r2SCAN run on tetragonal Ni2MnIn (space group I4/mmm, #139) finished: maximum ρλ over the transport axes = 12.4 ×10⁻¹⁶ Ω m², spin polarization of the current = 63 %
r2SCAN run on tetragonal NpPd5Al2 (space group I4/mmm, #139) finished: maximum ρλ over the transport axes = 41.0 ×10⁻¹⁶ Ω m²
r2SCAN run on Ba3Ca (space group Immm) finished: maximum ρλ over the transport axes = 185 ×10⁻¹⁶ Ω m²
r2SCAN run on tetragonal Mn2FeAlC (space group P4/mmm, #123) finished: maximum ρλ over the transport axes = 30.8 ×10⁻¹⁶ Ω m²
r2SCAN run on monoclinic Ba4RhAu (space group P21/c, #14) finished: maximum ρλ over the transport axes = 68.5 ×10⁻¹⁶ Ω m²
r2SCAN run on monoclinic Mg2Ag5Au5 (space group C2/m, #12) finished: maximum ρλ over the transport axes = 12.9 ×10⁻¹⁶ Ω m²
r2SCAN run on monoclinic Mg5Cu (space group C2/m, #12) finished: maximum ρλ over the transport axes = 12.0 ×10⁻¹⁶ Ω m²
r2SCAN run on rhombohedral Mg2Hf2Rh3 (space group R-3m, #166) finished: maximum ρλ over the transport axes = 22.8 ×10⁻¹⁶ Ω m²